- Ca4ClF7 in #6: PBEsol (remark: doubtful: the cell and its end members may not have kept one structure) alloy formation enthalpy from the Pnma parent compounds CaF2 and CaCl2 54.45 meV atom⁻¹